Computed values

Formula & Symmetry & Case & Method & Remark & Result \\
\hline
3C-SiC & F-43m & Ca on C's site, charge +2, Ca relaxed off the site, no free-carrier scattering & PBEsol (partly with r2SCAN force constants) + T-matrix and Boltzmann transport & the same calculation in r2SCAN missed its lab check on dopants that give free carriers; the defect's scattering is probably a little low; may not be converged in the phonon mesh; rough, as it's largely extrapolated to long waves; from a small supercell, whose images affect the defect strongly & lattice thermal conductivity κ$_L$ (300 K, 1e21 defects/cm³) 65.6 W/m·K \\
wurtzite BeO & P6$_3$mc & point defect C$_\text{Be}$, 1E20 defects/cm3 of charge -2, C shifted off its lattice site (interstitial-like, adjacent vacancy), no phonon scattering by carriers, direction-averaged & r2SCAN + T-matrix and Boltzmann transport & this method missed its lab check on dopants that give free carriers & lattice thermal conductivity κ$_L$ at 300 K in the mass-only approximation for defect scattering 343 W/m·K \\
zinc-blende ZnTe & - & point defect P$_\text{Te}$, -1 charge state, excluding phonon scattering by free carriers & HSE06 (partly with r2SCAN force constants) + T-matrix and Boltzmann transport & the same calculation in r2SCAN missed its lab check on dopants that give free carriers; the defect's scattering is probably a little low & lattice thermal conductivity at 300 K for a defect concentration of 1 × 10¹⁷ cm⁻³ 17.9 W/m·K; lattice component of the thermal conductivity at 300 K with 1 × 10¹⁸ defects per cm³ 17.9 W/m·K; lattice thermal conductivity κ$_l$ (300 K, 1e19 defects/cm³) 17.4 W/m·K; lattice thermal conductivity at 300 K for a defect concentration of 1 × 10²⁰ cm⁻³ 14.2 W/m·K; lattice thermal conductivity κ$_L$ (300 K, 1e21 defects/cm³) 6.83 W/m·K \\
diamond-cubic Ge & Fd-3m & Te on Ge's site, neutral, 1e20 defects/cm³ & r2SCAN + T-matrix and Boltzmann transport & this method missed its lab check; sensitive to a small gap between the defect's levels & lattice thermal conductivity κ$_L$ at 300 K in the mass-only approximation for defect scattering 51.2 W/m·K; phonon thermal conductivity at 300 K with defect-induced force-constant changes but no mass difference 41.0 W/m·K \\
C & Fd$\bar{3}$m & point defect Bi$_\text{C}$, charge 0, 1 unpaired e⁻, defect conc. 1E20/cm³ & HSE06 (partly with r2SCAN force constants) + T-matrix and Boltzmann transport & the same calculation in r2SCAN missed its lab check; leaves out scattering by the defect's spin or reorientation; from a small supercell, whose images affect the defect strongly & lattice thermal conductivity κ$_L$ at 300 K in the mass-only approximation for defect scattering 515 W/m·K; phonon thermal conductivity at 300 K with defect-induced force-constant changes but no mass difference 628 W/m·K \\
bixbyite In2O3 & Ia-3 & B on In's site, C2-symmetric In site, charge +2, B relaxed off the site, no free-carrier scattering, 1e20 defects/cm³ & PBEsol (partly with r2SCAN force constants) + T-matrix and Boltzmann transport & the same calculation in r2SCAN missed its lab check on dopants that give free carriers & lattice thermal conductivity κ$_L$ at 300 K in the mass-only approximation for defect scattering 12.2 W/m·K \\
zinc-blende ZnSe & F-43m & P on Zn's site, charge +1, no free-carrier scattering, 1e20 defects/cm³ & r2SCAN + T-matrix and Boltzmann transport & this method missed its lab check on dopants that give free carriers & lattice thermal conductivity κ$_L$ at 300 K in the mass-only approximation for defect scattering 17.2 W/m·K \\
w-AlN & - & point defect Ni$_\text{Al}$, defects with charge -1 and 2 unpaired electrons, no phonon scattering by free carriers, mean over crystal directions & HSE06 (partly with r2SCAN force constants) + T-matrix and Boltzmann transport & the same calculation in r2SCAN missed its lab check on dopants that give free carriers; the defect's scattering is probably a little low; leaves out scattering by the defect's spin or reorientation; from a small supercell, whose images affect the defect strongly; the force constants are rough & lattice thermal conductivity at 300 K for a defect concentration of 1 × 10¹⁷ cm⁻³ 338 W/m·K; lattice component of the thermal conductivity at 300 K with 1 × 10¹⁸ defects per cm³ 322 W/m·K; lattice thermal conductivity κ$_l$ (300 K, 1e19 defects/cm³) 252 W/m·K; lattice thermal conductivity at 300 K for a defect concentration of 1 × 10²⁰ cm⁻³ 120 W/m·K; lattice thermal conductivity κ$_L$ (300 K, 1e21 defects/cm³) 35.2 W/m·K \\
ZnInGaO4 & R3m & Ag on In's site, ordered model, neutral, 2 unpaired electrons, averaged over directions & HSE06 (partly with r2SCAN force constants) + T-matrix and Boltzmann transport & the same calculation in r2SCAN missed its lab check; leaves out scattering by the defect's spin or reorientation; the change in the bonds probably reaches beyond the atoms calculated; the real, disordered material conducts heat much less well & lattice thermal conductivity at 300 K for a defect concentration of 1 × 10¹⁷ cm⁻³ 24.6 W/m·K; lattice component of the thermal conductivity at 300 K with 1 × 10¹⁸ defects per cm³ 24.6 W/m·K; lattice thermal conductivity κ$_l$ (300 K, 1e19 defects/cm³) 24.5 W/m·K; lattice thermal conductivity at 300 K for a defect concentration of 1 × 10²⁰ cm⁻³ 23.3 W/m·K; lattice thermal conductivity κ$_L$ (300 K, 1e21 defects/cm³) 18.1 W/m·K \\
rutile SnO2 & P42/mnm & La on Sn's site, charge -1, no free-carrier scattering, 1e20 defects/cm³, averaged over directions & PBEsol (partly with r2SCAN force constants) + T-matrix and Boltzmann transport & the same calculation in r2SCAN missed its lab check on dopants that give free carriers; the defect's scattering is probably a little low & κ$_L$ (300 K, boundary MFP 20 nm) 8.71 W/m·K; κ$_L$ (300 K, boundary MFP 100 nm) 14.5 W/m·K; κ$_L$ (300 K, boundary MFP 1000 nm) 20.7 W/m·K \\
m-HfO$_2$ & - & point defect As$_\text{O}$, threefold-coordinated O site, charge state +5, As relaxed off-site into an interstitial–vacancy-like configuration, free-carrier scattering neglected, defect concentration 1×10²⁰ cm⁻³, directionally averaged & r2SCAN + T-matrix and Boltzmann transport & this method missed its lab check on dopants that give free carriers; the defect's scattering is probably a little low; the host's anharmonic force constants fit less well than usual & κ$_L$ (300 K, boundary MFP 20 nm) 3.96 W/m·K; κ$_L$ (300 K, boundary MFP 100 nm) 5.47 W/m·K; κ$_L$ (300 K, boundary MFP 1000 nm) 7.36 W/m·K \\
wurtzite GaN & P6$_3$mc & point defect Pt$_\text{Ga}$, defect conc. 1E20/cm3, q = -1, 2 unpaired e⁻, excl. free-carrier scattering & r2SCAN + T-matrix and Boltzmann transport & this method missed its lab check on dopants that give free carriers; the defect's scattering is probably a little low; leaves out scattering by the defect's spin or reorientation & in-plane (⊥ c) lattice thermal conductivity at 300 K 64.3 W/m·K; c-axis lattice thermal conductivity κ$_L$ at 300 K 65.6 W/m·K \\